Simulation summary

When the band of the antisymmetric C-H stretch of CH3 bonded to N (the lower in wavenumber of 2 such; 5 modes per cell) at the reacting site before the step O-Hf(C5H5)(NMe2)2* → O-HfH(C5H5)(NMe2)* + MeN=CH2 (earlier: HfCp(NMe2)3 binds at O-H and loses NMe2 as HNMe2) on OH-terminated α-cristobalite SiO2(101) with 4.9 single Si-OH groups per nm² (1.6 nm² cell) is calculated with r2SCAN+rVV10 (remark: not checked against measurements), the infrared intensity I⊥ (per cell, field perpendicular to the surface plane) is 48 km/mol. We ran DFT-PBEsol on the band of the twist of BH2 bonded to two Ge (one mode per cell) at the reacting site after the step BH3(g) → BH2* + H* (at the two atoms of one dimer (bare Ge and bare Ge)) on clean Si(001)-2×1 (2.4 nm² cell) (remark: not checked against measurements; the product may have lower forms; rough, from few k-points) and found that its infrared intensity per cell, sum of the two in-plane polarizations is 73 km/mol.